Calculations on Cr3GeP [P-421m, no. 113] with LDA (remark: doubtful) yield an electronic density of states near the Fermi level (within about 0.2 eV) of 0.600 states/eV per atom, a spin polarization near EF of 35.69 % and a maximum local spin moment of 1.994 μB. With GGA-PBE, we obtain for platinum nickel silicide (Pt3NiSi4) [Pm, no. 6] (biaxially strained by +2% in the (001) plane) an electronic density of states near the Fermi level (within about 0.2 eV) of 0.243 states/eV per atom. With GGA-PBE, we obtain for scandium yttrium nitride (Sc2YN3) [I4/mmm, no. 139] (lattice fixed to that of Sc2InN3) an electronic density of states near the Fermi level (within about 0.2 eV) of 0.024 states/eV per atom. Calculations on ordered Si0.5Ge0.5 [P63/mmc, no. 194] with GGA-PBE (remark: doubtful) yield an electronic density of states near the Fermi level (within about 0.2 eV) of 0.349 states/eV per atom. Calculations on Ru4Ir intermetallic [Cm, no. 8] (+3% axial strain in the [010] direction) with r²SCAN yield an electronic density of states near the Fermi level (within about 0.2 eV) of 0.754 states/eV per atom. With vdW-DF2, we obtain for hexagonal YSi2 (lattice fixed to that of YGa2) an electronic density of states near the Fermi level (within about 0.2 eV) of 0.635 states/eV per atom and a mean carrier speed at the Fermi energy of 6.348 10⁵ m/s. With GGA-PBEsol, we obtain for GeSiC [Imm2, no. 44] (biaxially strained by -2% in the (001) plane) an electronic density of states near the Fermi level (within about 0.2 eV) of 0.168 states/eV per atom, a strain energy per atom of 6.371 meV atom⁻¹ and a mean in-plane stress σ∥ (positive = tensile) of -3.773 GPa. Calculations on YGa3 [Pm-3m] with r²SCAN yield an electronic density of states near the Fermi level (within about 0.2 eV) of 0.413 states/eV per atom, a Voigt–Reuss–Hill shear modulus of 41.82 GPa, a Young's modulus E in the Hill approximation of 105.3 GPa, a single-crystal elastic constant C11 of 131.1 GPa, a single-crystal elastic constant C12 of 43.41 GPa and a single-crystal elastic constant C44 of 40.53 GPa. With MS2, we obtain for AgAl4 intermetallic [I4/mmm, no. 139] an electronic density of states near the Fermi level (within about 0.2 eV) of 0.320 states/eV per atom. Calculations on Ni2InSn intermetallic [P4mm, no. 99] (at 4 GPa) with LDA yield an electronic density of states near the Fermi level (within about 0.2 eV) of 0.382 states/eV per atom and a mean carrier speed at the Fermi energy of 6.086 10⁵ m/s. With revPBE, we obtain for hafnium nickel silicide (HfNiSi2) [P4/mmm, no. 123] an electronic density of states near the Fermi level (within about 0.2 eV) of 0.476 states/eV per atom and a mean carrier speed at the Fermi energy of 4.991 10⁵ m/s. With LDA, we obtain for ordered Hf0.5Zr0.5Cl3 [P312, no. 149] (at 6 GPa) an electronic density of states near the Fermi level (within about 0.2 eV) of 0.589 states/eV per atom. With vdW-DF-C09, we obtain for yttrium scandium iron antimonide (Y3Sc3FeSb2) [Amm2, no. 38] (uniaxial ε_[010] = +2%, ε⊥ = 0) an electronic density of states near the Fermi level (within about 0.2 eV) of 1.037 states/eV per atom, a strain energy per atom of 3.264 meV atom⁻¹ and a uniaxial stress (tension positive) of 2.125 GPa. With RPBE, we obtain for V2CO [P4/mmm, no. 123] (remark: not the ground state; doubtful) an electronic density of states near the Fermi level (within about 0.2 eV) of 0.814 states/eV per atom, a mean carrier speed at the Fermi energy of 2.933 10⁵ m/s, a spin polarization near EF of 19.51 % and a maximum local spin moment of 1.337 μB. With optB88-vdW, we obtain for Pb3C2Ge [Imm2] an electronic density of states near the Fermi level (within about 0.2 eV) of 0.169 states/eV per atom. Calculations on titanium iridium platinum silicide (TiIr2PtSi4) [Pm, no. 6] (-2% axial strain in the [010] direction) with optB88-vdW yield an electronic density of states near the Fermi level (within about 0.2 eV) of 0.472 states/eV per atom. Calculations on ruthenium nitride (RuN) [P-62m, no. 189] with revPBE yield an electronic density of states near the Fermi level (within about 0.2 eV) of 0.939 states/eV per atom. With GGA-PBE, we obtain for PdAuSn8 intermetallic [C222, no. 21] an electronic density of states near the Fermi level (within about 0.2 eV) of 0.384 states/eV per atom. With r²SCAN, we obtain for ordered CdSe0.2Te0.8 [I4/mmm, no. 139] an electronic density of states near the Fermi level (within about 0.2 eV) of 0.362 states/eV per atom. With GGA-PBE, we obtain for hafnium molybdenum carbide (HfMoC) [P31m, no. 157] an electronic density of states near the Fermi level (within about 0.2 eV) of 0.577 states/eV per atom. Calculations on HfNiPb5 [P4/mmm] with GGA-PBEsol yield an electronic density of states near the Fermi level (within about 0.2 eV) of 0.629 states/eV per atom. Calculations on Bi2RuAlO6 [P4/mmm] (on the lattice of Bi2RuFeO6) with GGA-PBEsol yield an electronic density of states near the Fermi level (within about 0.2 eV) of 0.403 states/eV per atom. Calculations on Ag3In3SnSb [Pm] (-1.2% biaxial strain in the (010) plane) with r²SCAN yield an electronic density of states near the Fermi level (within about 0.2 eV) of 0.353 states/eV per atom, a strain energy per atom of 0.760 meV atom⁻¹ and a mean in-plane stress σ∥ (positive = tensile) of -0.469 GPa. Calculations on ZnCu2 intermetallic [I4/mmm, no. 139] with PW91 yield an electronic density of states near the Fermi level (within about 0.2 eV) of 0.282 states/eV per atom. With LAK, we obtain for molybdenum nitride (Mo3N2) [R-3m, no. 166] an electronic density of states near the Fermi level (within about 0.2 eV) of 0.640 states/eV per atom. With GGA-PBE, we obtain for Ni3Al2 intermetallic [P4/mmm, no. 123] an electronic density of states near the Fermi level (within about 0.2 eV) of 0.643 states/eV per atom, a spin polarization near EF of -11.03 % and a maximum local spin moment of 0.210 μB. Calculations on SiC [P3m1, no. 156] (at 2 GPa) with LDA yield an electronic density of states near the Fermi level (within about 0.2 eV) of 0.189 states/eV per atom. With LDA (VWN), we obtain for β-In2Se3 [R-3m, no. 166] (remark: doubtful) an electronic density of states near the Fermi level (within about 0.2 eV) of 0.126 states/eV per atom. Calculations on TiWAl4 intermetallic [Amm2, no. 38] with PW91 yield an electronic density of states near the Fermi level (within about 0.2 eV) of 0.445 states/eV per atom. With GGA-PBEsol, we obtain for lanthanum lead phosphide (LaPbP) [P-6m2, no. 187] an electronic density of states near the Fermi level (within about 0.2 eV) of 0.488 states/eV per atom and a mean carrier speed at the Fermi energy of 6.071 10⁵ m/s. With GGA-PBE, we obtain for ordered W0.25Mo0.75N [P-6m2, no. 187] ([11-20]–[1-100] shear strain: +3.38%) an electronic density of states near the Fermi level (within about 0.2 eV) of 0.373 states/eV per atom, a strain energy per atom of 7.433 meV atom⁻¹ and a shear stress σs of 6.891 GPa. Calculations on ordered TiSi0.5Ge0.5 [Pmmm, no. 47] (+2.4% biaxial strain in (100), no Poisson relaxation) with LDA yield an electronic density of states near the Fermi level (within about 0.2 eV) of 0.610 states/eV per atom, a strain energy per atom of 15.35 meV atom⁻¹ and a mean in-plane stress σ∥ (positive = tensile) of 6.602 GPa.